Formula & Symmetry & System & Functional & Surface energy per unit area [J/m2] \\
\hline
CuBO₂ (110) surface & I-42d, no. 122 & 15.2 Å film & r²SCAN+D3(BJ)-ATM & 0.7 \\
MgSnF₆ (11-20) surface & R-3, no. 148 & 13.3 Å film & PBEsol & 0.7 \\